DFT results

## BaPtAuBiSb (space group P21/m)
GGA-PBEsol results
reflectance (589 nm): 48.86 %
index of refraction n for 589 nm light: 2.945
Im(ñ) at 589 nm: 2.733
index of refraction n for 193 nm light: 1.393
Im(ñ) at 193 nm: 1.984

## intermetallic FrPbBi (space group Imm2), (010) surface plane, 7.2 Å film
r²SCAN results
electron affinity (EA): 2.42 eV

## thorium iridium germanide ThIr2Ge2 (space group Cmme), tin at the germanium position (Sn_Ge) (5-fold site), 1 in 12
GGA-PBEsol results
energy of substitution: 0.96 eV

## langasite-type Ba3Ga3Si2NbO14, potassium at the barium position (K_Ba), 1 in 6
GGA-PBEsol results
total magnetization of the cell: 1 μ_B
highest spin magnetic moment among all atomic sites: 0.281 μ_B